Simulation summary

In$_3$Se$_4$ (No. 166), compare: mixture; BEEF-vdW; formation energy calculated with the BEEF-vdW functional: -0.488 eV per atom; Bayesian error estimate for the energy of formation (BEEF-vdW): 0.071 eV per atom; spread of ΔE = E − E(competing-phase mixture): 34 meV per atom; ensemble probability of stability against decomposition into its competing phases: 16 %
Ba3Ge5 (Cmcm), compare: mixture; BEEF-vdW; formation energy calculated with the BEEF-vdW functional: -0.578 eV per atom; Bayesian error estimate for the energy of formation (BEEF-vdW): 0.072 eV per atom; spread of ΔE = E − E(competing-phase mixture): 26 meV per atom; ensemble probability of stability against decomposition into its competing phases: 39 %
Pb$_2$Pt (No. 140), compare: mixture; BEEF-vdW (remark: relaxed again to a volume 9% larger than its try's); formation energy calculated with the BEEF-vdW functional: -0.135 eV per atom; Bayesian error estimate for the energy of formation (BEEF-vdW): 0.054 eV per atom; spread of ΔE = E − E(competing-phase mixture): 28 meV per atom; ensemble probability of stability against decomposition into its competing phases: 30 %